Crystal, Symmetry, Case, Functional, Remark, Result
orthorhombic SnIn (001), Pmmn, 6.7 Å thick layer, SevenNet-0 (machine-learned potential), -, surface energy σ 0.24 J m-2
RuPdGaAl, F-43m, "Ni substituting for Al, 25% Ni", DFT (r2SCAN), -, "near-Fermi-level density of states (DOS, window half-width ≈ 0.4 eV) 0.531 states/eV per atom"
tetragonal GaPt2Ti2Sb, I-42d, -, DFT (r2SCAN), -, harmonic mean of the directional hole effective masses 0.776 m0
defect chalcopyrite Al2HgS4, -, "germanium atom occupying an aluminum lattice site (GeAl) (site 2 of 2), 1/16 substitution", hybrid DFT (HSE06), -, theoretical width of the largest electronic gap close to E_F 2.199 eV; theoretical energy separation between the highest filled and lowest empty states 0.759 eV; M_tot per cell 1 μB; largest on-site spin moment 0.180 μB
monoclinic ordered In0.4Ga0.6As0.6Sb0.4, Cm, "neutral gallium-on-indium antisite defect (GaIn), 30-atom supercell", hybrid DFT (HSE06), -, theoretical energy separation between the highest filled and lowest empty states 0.163 eV
rhombohedral ordered Mg0.5Zn0.5Se0.5Te0.5, R3m, "arsenic atom occupying a selenium lattice site (AsSe), 1/7 substitution", hybrid DFT (HSE06), doubtful: it includes the strain energy of another functional's geometry, substitution energy E_sub 2.98 eV
6H-SiC, P63mc, "Be substituting for Si (site 3 of 3), 1 in 24", DFT-LDA, doubtful: it includes the strain energy of another functional's geometry, substitution energy E_sub 3.76 eV
tetragonal AgLaMgSi2, I-4m2, -, DFT (PBEsol), without LO-TO splitting, maximum zone-center phonon frequency (no LO-TO splitting) 425 cm⁻¹
ZrTi3Ge2, I4mm, -, DFT (r2SCAN), -, lattice parameter a 3.751 Å; c-axis length 14.67 Å
tetragonal InNa4Br5 (110), I4/m, 13.5 Å thick layer, HISS+SOC, -, theoretical E_g^dir 3.675 eV
trigonal ordered W0.25Mo0.75S0.25Se1.75, P3m1, "vanadium atom occupying a molybdenum lattice site (site 1 of 3), 1/12 substitution", hybrid DFT (HSE06), "doubtful: the moment doesn't fit the electron count, so bands are partly filled on this k-mesh", M_tot per cell 0.500 μB; largest on-site spin moment 1.095 μB
TiSn2S6, P-31m, "sheet, 2 layers", DFT-LDA, -, CBM depth below vacuum 6.35 eV
Ba3RaTe4, Pm-3m, -, r2SCAN+rVV10, -, volume per atom 44.2 A^3/atom
tetragonal Au2IrMg3 (110), P4/mmm, 13.4 Å thick layer, DFT (r2SCAN), -, average nearest-neighbour interatomic distance 2.727 Å; film thickness (nucleus to nucleus) 11.27 Å; shortest interatomic contact 2.604 Å
BaPtGa3, -, "(100) film, about 11 Å thick, with Al for the outermost Ga", hybrid DFT (HSE06), -, "near-Fermi-level density of states (DOS, window half-width ≈ 0.2 eV) 0.514 states/eV per atom"
tetragonal CoRuZrSc (110), P4mm, 6.7 Å thick layer, DFT (PBEsol), -, theoretical E_g 0.00 eV
Pd3NiGa4, R3, -, PET-OMat-S (machine-learned potential), -, E_form -0.57 eV/atom
Y2HfRh2, P4/mbm, "(100) surface, 10.4 Å film", vdW-DF-cx, -, theoretical E_g 0.00 eV
tetragonal MnWNb14, P4/mmm, "neutral manganese-on-niobium antisite defect (MnNb) (site 4 of 5), 32-atom supercell", vdW-DF-cx, -, "near-Fermi-level density of states (DOS, window half-width ≈ 0.4 eV) 1.177 states/eV per atom"
BeZnGe2N4, I-4, "Pb substituting for Ge (site 2 of 2), 1 in 10", hybrid DFT (HSE06), -, theoretical width of the largest electronic gap close to E_F 3.115 eV; theoretical energy separation between the highest filled and lowest empty states 3.115 eV
tetragonal Ga3Ni2Mn (110), P4/mmm, 7.7 Å thick layer, hybrid DFT (HSE06), -, workfunction 4.64 eV
InVCGe, R3m, "sheet, 2 layers", DFT-LDA, doubtful, workfunction 4.13 eV
triclinic ZrS2IBr, P-1, -, r2SCAN+D3(BJ), -, volume per atom 28.5 A^3/atom
tetragonal ordered In0.25Ga0.5Al0.25P, I-4, "neutral aluminum vacancy (VAl), 40-atom simulation cell, with respect to the elemental phases", DFT (PBEsol), doubtful, energy of formation 4.87 eV